Computed values

When a (001)-oriented surface of GaAl2 in I4/mmm (11.7 Å film) is calculated with GGA-PBE, the work function is 4.26 eV.